When a vertical HfSe2/BiClTe heterostructure of monolayers is calculated with r2SCAN+rVV10 with HSE06 band edges (remark: this method failed a lab check: barrier for holes), the valence-band edge of BiClTe above that of HfSe2 is -0.027 eV. When a vertical CdPSe3/BiTeBr heterostructure of monolayers is calculated with r2SCAN+rVV10 with HSE06 band edges (remark: this method failed a lab check: barrier for holes), the valence-band edge of BiTeBr above that of CdPSe3 is -0.684 eV.